First-principles data

Compound	Space group	Case	Method	Result
8H-ZnS(21$\bar{3}$0)	No. 186	-	r2SCAN	surface energy 0.6 J/m2
Ba$_{3}$TaSb$_{3}$O	No. 62	-	r²SCAN+rVV10	shear modulus G 11 GPa; modulus of elasticity 29 GPa
Mg2Al2S5	P-3m1	-	r²SCAN+rVV10	magnetic moment 0.0 μB per atom
CdTeI	No. 12	carriers: holes, per-atom: 0.05	r2SCAN	superconducting T$_{c}$ at 0.05 holes/atom (r2SCAN) 0.0 K; r2SCAN-based critical temperature for superconductivity in anisotropic theory under p-type doping of 0.05 holes per atom 0.0 K; r2SCAN electron-phonon coupling constant λ at a doping of 0.05 holes per atom 0.23; ω$_{log}$ (r2SCAN, 0.05 holes/atom) 3.3 meV